cubic Si(110)/bixbyite Dy2O3(110) junction by r²SCAN+rVV10 with HSE06 band edges (remark: 4f levels left out) => E_v(Si) - E_v(Dy2O3) 3.28 eV, E_c(Si) - E_c(Dy2O3) -1.10 eV
Pnma MoO3(100) on R-3m KSmS2(10-14) by r²SCAN+rVV10 with HSE06 band edges (remark: 4f levels left out) => E_v(MoO3) - E_v(KSmS2) -2.52 eV, E_c(MoO3) - E_c(KSmS2) -2.41 eV
α-Li2O(111)/A-Nd2O3(0001) junction by r²SCAN+rVV10 with HSE06 band edges (remark: 4f levels left out) => E_v(Li2O) - E_v(Nd2O3) 0.781 eV, E_c(Li2O) - E_c(Nd2O3) 2.18 eV
trigonal La2O3(0001)/monoclinic BiVO4(11-1) junction by r²SCAN+rVV10 with HSE06 band edges => E_v(La2O3) - E_v(BiVO4) -0.0611 eV, E_c(La2O3) - E_c(BiVO4) 2.07 eV
P63/mmc MnTe(10-10) on Pnma BaCu2S2(100), fit 2 by r²SCAN+rVV10 with HSE06 band edges => E_v(MnTe) - E_v(BaCu2S2) 0.162 eV, E_c(MnTe) - E_c(BaCu2S2) -0.804 eV
antiferroelectric PbZrO3(001)/monoclinic Ga4GeO8(001) junction by r²SCAN+rVV10 with HSE06 band edges => E_v(PbZrO3) - E_v(Ga4GeO8) 0.797 eV, E_c(PbZrO3) - E_c(Ga4GeO8) 0.0830 eV
cubic K2O(111)/cubic Si(100) junction, coincidence cell 4 by r²SCAN+rVV10 with HSE06 band edges => E_v(K2O) - E_v(Si) -0.244 eV, E_c(K2O) - E_c(Si) 1.86 eV
hexagonal InGaO3(0001)/cubic CeO2(111) junction by r²SCAN+rVV10 with HSE06 band edges => E_v(InGaO3) - E_v(CeO2) -0.406 eV, E_c(InGaO3) - E_c(CeO2) -0.587 eV
yellow TlI(001)/CrVO4-type InVO4(010) junction, coincidence cell 2 by r²SCAN+rVV10 with HSE06 band edges => E_v(TlI) - E_v(InVO4) 2.83 eV, E_c(TlI) - E_c(InVO4) 0.435 eV
hexagonal MoS2(0001)/matlockite-type BaHBr(001) junction by r²SCAN+rVV10 with HSE06 band edges => E_v(MoS2) - E_v(BaHBr) 0.435 eV, E_c(MoS2) - E_c(BaHBr) -2.20 eV
tetragonal Ba4Sb2O(101)/TiO2(101) [P4_2/mnm] junction by r²SCAN+rVV10 with HSE06 band edges => E_v(Ba4Sb2O) - E_v(TiO2) 2.96 eV, E_c(Ba4Sb2O) - E_c(TiO2) 0.545 eV
cubic SrTiO3(100)/cubic CuBr(100) junction, coincidence cell 2 by r²SCAN+rVV10 with HSE06 band edges => E_v(SrTiO3) - E_v(CuBr) -1.16 eV, E_c(SrTiO3) - E_c(CuBr) -0.0127 eV
cubic perovskite KMgH3(110)/orthorhombic perovskite LaCrO3(100) junction by r²SCAN+rVV10 with HSE06 band edges => E_v(KMgH3) - E_v(LaCrO3) 0.117 eV, E_c(KMgH3) - E_c(LaCrO3) -0.674 eV
Fm-3m GeTe(110) on R-3m CuInO2(01-12) by r²SCAN+rVV10 with HSE06 band edges => E_v(GeTe) - E_v(CuInO2) 1.40 eV, E_c(GeTe) - E_c(CuInO2) -0.00636 eV
P212121 Ag2SiO3(001) on Pnma Rb2ZnCl4(001) by r²SCAN+rVV10 with HSE06 band edges => E_v(Ag2SiO3) - E_v(Rb2ZnCl4) 1.49 eV, E_c(Ag2SiO3) - E_c(Rb2ZnCl4) -2.46 eV
cubic Rb2S(111)/hexagonal ZnO(10-10) junction by r²SCAN+rVV10 with HSE06 band edges => E_v(Rb2S) - E_v(ZnO) 2.28 eV, E_c(Rb2S) - E_c(ZnO) 2.72 eV
hexagonal Al5C3N(0001)/cubic Si(111) junction by r²SCAN+rVV10 with HSE06 band edges => E_v(Al5C3N) - E_v(Si) -0.841 eV, E_c(Al5C3N) - E_c(Si) 0.344 eV
orthorhombic InOF(100)/tetragonal CuInS2(110) junction by r²SCAN+rVV10 with HSE06 band edges => E_v(InOF) - E_v(CuInS2) -2.65 eV, E_c(InOF) - E_c(CuInS2) -0.698 eV
tetragonal MgF2(110)/tetragonal PbTiO3(100) junction by r²SCAN+rVV10 with HSE06 band edges => E_v(MgF2) - E_v(PbTiO3) -4.03 eV, E_c(MgF2) - E_c(PbTiO3) 2.75 eV
layered hexagonal MgMoN2(10-12)/defect chalcopyrite ZnAl2Te4(100) junction by r²SCAN+rVV10 with HSE06 band edges => E_v(MgMoN2) - E_v(ZnAl2Te4) 0.612 eV, E_c(MgMoN2) - E_c(ZnAl2Te4) -0.305 eV
tetragonal SnO2(100)/tetragonal Ca4Sb2O(001) junction, coincidence cell 2 by r²SCAN+rVV10 with HSE06 band edges => E_v(SnO2) - E_v(Ca4Sb2O) -3.02 eV, E_c(SnO2) - E_c(Ca4Sb2O) -1.53 eV
P42/mnm TiO2(100) on R-3m Bi2Te3(0001) by r²SCAN+rVV10 with HSE06 band edges => E_v(TiO2) - E_v(Bi2Te3) -2.70 eV, E_c(TiO2) - E_c(Bi2Te3) 0.412 eV
orthorhombic Sb2Se3(100)/tetragonal Sr2TiO4(001) junction by r²SCAN+rVV10 with HSE06 band edges => E_v(Sb2Se3) - E_v(Sr2TiO4) -0.0550 eV, E_c(Sb2Se3) - E_c(Sr2TiO4) -2.25 eV
P63mc GaN(0001)A on P-3m1 SnS2(0001) by r²SCAN+rVV10 with HSE06 band edges => E_v(GaN) - E_v(SnS2) -0.701 eV, E_c(GaN) - E_c(SnS2) 0.215 eV